DFT results

formula; space group; case; method; remark; electron effective mass m* [m_0]; measured
YScSi2O7; C2; -; r2SCAN+D3(BJ)-ATM; -; 1.92; -
InScO3; C2/m; -; PBE; -; 0.42; -
Sc3YAl2N6; Pmm2; -; r2SCAN; doubtful; 0.34; -
PbCd3S2Se2; Cm; -2% biaxial strain in the (100) plane; PBEsol; -; 0.30; -
LiBeAs; P4/nmm; -2% uniaxial strain along [100]; GLLB-SC; -; 0.32; -
YScAlInN4; Cm; -2.4% uniaxial strain along [001]; r2SCAN; -; 0.46; -
Te3MoO12; R-3; +1% biaxial strain in the (0001) plane, other dimensions held; PBE; -; 0.62; -
ordered Si2.5Ge0.5N4; Pm; +4.5% biaxial strain in the (001) plane; GFN1-xTB (tight binding); -; 1.11; -
smithsonite (ZnCO3); R-3c; -; mBJ; -; 0.87; -
lanthanum lutetium oxide; P3m1; -; r2SCAN; -; 1.13; -
InHF2; P4/mmm; -; PBEsol+D3(BJ); -; 0.28; -
cubic SrHfO3; Pm-3m; at 3 GPa; LDA; -; 0.46; -
MgCdGa2Al2O8; Imm2; -2% uniaxial strain along [100]; MS2; -; 0.29; -
α-quartz silica; P3121; -; PBEsol; -; 0.50; SiO2 (amorphous): electron mass 0.5 m_e (film, tunnelling effective mass, thermally grown thin oxide, Fowler-Nordheim tunnelling)
ZrSi3O8; Fmm2; -; r2SCAN; -; 0.74; -
Ag2TaNbO6; R-3; -; PBE; -; 0.45; -
Ge4S2SeTe; Pm; -; LDA; doubtful; 0.47; -
SnGeHf2O6; -; nanosheet, +1.5% biaxial strain in its plane; PBEsol; -; 1.09; -
PbSi3C4; P-43m; -; r2SCAN; -; 0.49; -
La2ScAlO6; Pm; -; PBEsol; -; 0.63; -
cubic cesium lead iodide; -; -; MS2; -; 0.16; -
ferroelectric lithium tantalate; R3c; +1% biaxial strain in the (0001) plane; PBE; doubtful; 1.00; -
BaPbHf2O6; P4/mmm; at 10 GPa; r2SCAN; -; 0.80; -
Al2GeSiO7; Cm; -; r2SCAN; -; 0.45; -